First-principles data

Compound, Case, Theory, Restoring force F acting on the recoiling S atom at 6.99 fs [eV/Å], Restoring force F acting on the recoiling S atom at 14.35 fs [eV/Å], Restoring force F acting on the recoiling S atom at 21.02 fs [eV/Å], Restoring force F acting on the recoiling S atom at 30.2 fs [eV/Å], Restoring force F acting on the recoiling S atom at 41.37 fs [eV/Å], Restoring force F acting on the recoiling S atom at 52.92 fs [eV/Å]
"S-substituted reconstructed clean monoclinic HfO₂(001), with 11.4 S per nm² on O sites", "recoil ejection of S from the surface, 10.09 eV S recoil perpendicular to and away from the surface, site 1.84 Å below the outermost atom, 6 S–Hf surface bonds, cell area 1.06 nm², 0 K, one run", r²SCAN molecular dynamics, 1.93, 3.04, 3.76, 3.62, 3.04, 1.95